DFT results

When a random solid solution of InxGa1−xSe (x = 0.75) (space group P-6m2, hexagonal) is calculated with hybrid DFT (HSE06), the computed band gap with spin-orbit coupling is 1.27 eV and the computed gap bowing is 0.20 eV.
When a random solid solution of PbxMg1−xS (x = 0.255) (space group Fm-3m, cubic) is calculated with hybrid DFT (HSE06), the computed band gap with spin-orbit coupling is 2.20 eV.